Simulation summary

CeCsSe₂ (#194) by HSE => calculated band gap Eg 2.99 eV
Pu₂DyCs₂S₆ (#12) by HSE (remark: 4f levels left out) => calculated band gap Eg 0.43 eV